Task: estimate the r2SCAN result for hexagonal 4H-SiC with Al at a doping level of 10^19.5 cm⁻³ (growth conditions: 2050 °C, anion share 1).
Answer: log10 hole carrier concentration (cm-3) 18.75, thermal ionisation energy of the acceptor 0.160 eV, compensating charge density (log10 of the value in cm⁻³) 13.98 and supersaturation Δμ -0.956 eV